DFT results

amorphous Si3N4 with 4.3 NH2 and 4.3 NH per nm², reaction N-H* + MoO2Cl2 → N-MoO2Cl* + HCl at a full inhibitor layer of butanoic acid (bound by nPrCOOH + NH2* → C4H7O2* + NH3; 4.3 per nm²), 1.16 nm² cell; rev-vdW-DF2//r²SCAN+rVV10 (remark: not checked against measurements; its edge-sharing tetrahedra may be unusually reactive; one patch of a glass that a learned potential made; the slab has a lower form); transition-state level, with the zero of energy at the separated reactants: 0.71 eV; energy barrier with respect to the adsorbed state: 1.46 eV; energy of the adsorbed products relative to the separated reactants: 0.02 eV; ΔE, separated reactants → separated products: 0.45 eV
amorphous HfO2 with 6.7 OH per nm², reaction O-[C3H9Si]* + MoCl5 → O-MoCl4* + [C3H9Si]Cl at a full inhibitor layer of (dimethylamino)trimethylsilane (bound by SiMe3(NMe2) + H* → SiC3H9* + C2H7N; 2.5 per nm²), 1.19 nm² cell; optB88-vdW//r²SCAN+rVV10 (remark: not checked against measurements; an unconfirmed saddle; one patch of a glass that a learned potential made; other bonds change too); transition-state level, with the zero of energy at the separated reactants: 0.61 eV; energy barrier with respect to the adsorbed state: 1.53 eV
amorphous Al2O3 with 7.2×10¹⁴ OH/cm², reaction Mo(MeCp)(CO)2(NO) → Mo(MeCp)(CO)(NO)* + CO (Mo(MeCp)(CO)2(NO) = dicarbonyl(methylcyclopentadienyl)(nitrosyl)molybdenum) at a full inhibitor layer of acetylacetone (enol) (bound by Hacac + OH* → C5H7O2* + H2O; 3.6 per nm²), surface cell area 1.11 nm²; rev-vdW-DF2//r²SCAN+rVV10 (remark: not checked against measurements; a surface atom is drawn up, over an unknown barrier; an unconfirmed saddle; one patch of a glass that a learned potential made; the slab has a lower form); transition-state level, with the zero of energy at the separated reactants: 2.00 eV; energy barrier with respect to the adsorbed state: 2.54 eV; ΔETS, inhibited minus uninhibited surface, each at its best site: 1.65 eV
bare Ru(0001) surface, reaction Ru(chd)(CO)3 → Ru(chd)(CO)2* + CO* (Ru(chd)(CO)3 = tricarbonyl(1,3-cyclohexadiene)ruthenium) at a full inhibitor layer of (dimethylamino)trimethylsilane (bound by SiMe3(NMe2) → SiC5H14N* + ½ H2; 1.9 per nm²), less one molecule per cell,, surface cell area 1.57 nm²; r²SCAN+rVV10 (remark: not checked against measurements; the inhibitors move aside, over an unknown barrier); transition-state level, with the zero of energy at the separated reactants: -3.94 eV; energy barrier with respect to the adsorbed state: 0.08 eV; ΔETS, inhibited minus uninhibited surface, each at its best site: 0.12 eV; energy of the adsorbed products relative to the separated reactants: -4.56 eV
vitreous SiO2, reaction Si-O + H2 → Si-H + H-O of one molecule with one Si-O bond, single 1.62 Å bond picked for low TS energy, attacked Si 4-fold coordinated by O, leaving O 2-fold coordinated by Si, bond angle at that O 132°; r²SCAN+rVV10 (remark: barely checked against measurements; a learned potential made the glass; probably about 0.2 eV too low, to judge by coupled cluster on molecules); reaction barrier measured from the free molecule and the empty glass: 2.05 eV; barrier height from the molecule's lowest-energy configuration adjacent to the bond: 2.16 eV
TiN(100) (clean surface), reaction [C4H7O]* + MoCl5 → Cl* + [C4H7O]MoCl4* at a full inhibitor layer of butanal (bound by butanal → C4H7O* + ½ H2; 5.6 per nm²), surface cell area 1.78 nm²; optB88-vdW//r²SCAN+rVV10 (remark: not checked against measurements; the top may be a constrained point on the way into the layer); transition-state level, with the zero of energy at the separated reactants: 0.16 eV
bare Cu(111), reaction MoO2Cl2 → MoO2Cl* + Cl* at a full inhibitor layer of acetylacetone (enol) (bound by Hacac → C5H7O2* + ½ H2; 2.7 per nm²), 1.48 nm² cell; rev-vdW-DF2//r²SCAN+rVV10 (remark: not checked against measurements; from a constrained structure, not a true saddle; the inhibitors move aside, over an unknown barrier; the top may be a constrained point on the way into the layer); transition-state level, with the zero of energy at the separated reactants: -0.44 eV; ΔETS, inhibited minus uninhibited surface, each at its best site: 0.31 eV
Si(110) covered by a monolayer of hydrogen (one atom bound to each uppermost Si), reaction Si-H* + SnCl4 → Si-Cl* + SnHCl3, surface cell area 1.25 nm²; HSE06-D3(BJ)//r²SCAN+rVV10 with a ωB97M-V cluster correction (remark: r2SCAN+rVV10 missed its lab check on barriers); transition-state level, with the zero of energy at the separated reactants: 1.08 eV